DFT results

We ran r2SCAN on Na substituting for W in W2C in P-31m (1 in 18) and found that its unit cell dimension a is 5.222 Å, its c-axis lattice parameter is 4.784 Å, its average distance from the dopant site to its 3 nearest neighbors is 2.225 Å and its change in average atomic volume is 0.796 %.

We ran MS-PBEl on Ga3Al5P2As6 in R3m and found that its calculated largest energy gap near the Fermi level is 1.410 eV and its calculated highest occupied to lowest unoccupied eigenvalue gap is 1.410 eV.

When the (100) facet of Cu$_2$SnS$_3$ in Cmc2$_1$, orthorhombic (d$_{slab}$ = 5.7 Å) is calculated with MS1 (remark: doubtful: it includes the strain energy of another functional's geometry), the γ$_{surf}$ is 0.18 J m-2.

When a neutral O vacancy defect (Vac$_{\mathrm{O}}$) (site 1 of 5) in CrPO$_5$ in Cc, monoclinic (28-atom simulation cell) is calculated with r2SCAN+rVV10, the total spin magnetic moment of the cell is 6 μB and the maximum local spin moment is 2.270 μB.